Simulation summary

According to DD-RSH-CAM, GaAl5As5Sb (space group #156) has a computed widest DOS gap near the Fermi level EF of 1.096 eV and a computed gap between the highest occupied and lowest unoccupied levels of 1.096 eV.
At the DFT-HSE06 level, a Sb-on-Se substitution (SbSe) in BaSrSe2O6 (space group #148) (1-in-8 replacement) shows a computed widest DOS gap near the Fermi level EF of 3.152 eV, a computed gap between the highest occupied and lowest unoccupied levels of 1.895 eV and a cell spin magnetic moment of 1 Bohr magnetons.
Experimentally, undoped CuInS2 (I-42d) has a band gap of 1.53 eV (bulk). At the LC-ωPBE level, a Bi-on-In substitution (BiIn) in chalcopyrite CuInS2 (space group #122) (1-in-8 replacement) shows a computed widest DOS gap near the Fermi level EF of 5.709 eV and a computed gap between the highest occupied and lowest unoccupied levels of 5.709 eV.
According to HLE17, Mg2GeSi2O8 (space group C2/m) has a computed widest DOS gap near the Fermi level EF of 4.007 eV and a computed gap between the highest occupied and lowest unoccupied levels of 4.007 eV.
At the r2SCAN+rVV10 level, an O-on-S substitution (OS) in AuGaS2 (space group #166) (1-in-14 replacement) shows a computed widest DOS gap near the Fermi level EF of 1.009 eV and a computed gap between the highest occupied and lowest unoccupied levels of 1.009 eV.
According to DFT-HSE06, N substituting for O in BaBe2ZnB2O6F2 (space group P-3) (16.7% N) has a computed widest DOS gap near the Fermi level EF of 2.967 eV, a computed gap between the highest occupied and lowest unoccupied levels of 2.967 eV, a cell spin magnetic moment of 1 Bohr magnetons and a maximum local spin moment of 0.513 Bohr magnetons.
At the TPSSh level, a neutral S-site vacancy (VS) (5-fold site) in Sn2Ge3S2Se3 (space group #8) (calculated in a cell of 50 atoms) (remark: doubtful) shows a computed widest DOS gap near the Fermi level EF of 0.398 eV and a computed gap between the highest occupied and lowest unoccupied levels of 0.398 eV.
At the DFT-HSE06 level, Al5Sb3Te3 (space group Pmm2) shows a computed widest DOS gap near the Fermi level EF of 1.469 eV and a computed gap between the highest occupied and lowest unoccupied levels of 1.469 eV.